compound & functional & remark & permeation barrier across the sheet, referenced to the lowest-energy site [eV] \\
\hline
one Zn atom on free-standing monolayer 1H-MoTe2 with two Te vacancies, one in each face and as close as they can be & rev-vdW-DF2 on r2SCAN+rVV10 geometries & not checked against measurements; the path didn't fully converge; may not be converged; assumes that the spin changes freely; leaving the opening costs more; at its deepest site the atom has taken the place of one Mo, which it pushed off & 0.72 \\
one Pt atom on free-standing single-layer 1H-MoS₂ with a lone substitutional Re on one Mo position & r2SCAN+rVV10 & not checked against measurements; the top is a crossing of two electronic states; a lower state that displaces an atom of the sheet isn't counted & 3.69 \\
one Ta atom on free-standing pristine monolayer 1H-MoS2, at 4% biaxial tension & rev-vdW-DF2 on r2SCAN+rVV10 geometries & not checked against measurements; the highest hop lies on one face, not in the crossing; assumes that the spin changes freely & 2.87 \\
one Ta atom on free-standing pristine monolayer 1H-WSe2, at 6% biaxial tension & HSE06+rVV10 on r2SCAN+rVV10 geometries & not checked against measurements & 5.47 \\